First-principles data

Q: What does ωB97M-V/SMD//B3LYP-D4 give for the first transition state in the aqueous oxidation of the Ga-As bond of Ga(OH)2(H2O)-AsH2 (a cluster model of GaAs) by H2O2 (1 further explicit water, etchant at 1 mol/L, multistep oxidation; at this point: As-O forms, O-O breaks and 2 H transfers) (remark: probably too high, as this functional overestimates saddles with a long O-O bond)?
A: The Ga-As Wiberg bond order (bond to the leaving group) is 0.87, the intrinsic atomic orbital charge on the central Ga is 1.12 e and the intrinsic atomic orbital charge on the leaving As is 0.02 e.

Q: What does ωB97M-V/SMD//B3LYP-D4 give for the intermediate in the aqueous oxidation of the Ga-As bond of Ga(OH)2(H2O)-AsH2 (a cluster model of GaAs) by H2O2 (2 further explicit waters, etchant at 1 mol/L, multistep oxidation; at this point: with the bond whole and no new group other than water on the metal after the oxidant has split)?
A: The Ga-As Wiberg bond order (bond to the leaving group) is 0.61, the intrinsic atomic orbital charge on the central Ga is 1.21 e and the intrinsic atomic orbital charge on the leaving As is 0.82 e.